DFT results

naquite (FeSi), biaxially strained by +1% in the (111) plane / HSE (remark: doubtful: the k-points may have missed a band edge, or a crossing of bands) / calculated electronic band gap: 1.44 eV [observed: unstrained FeSi (P213): band gap 0.04 eV (approximate, correlated semiconductor, low-temperature gap)]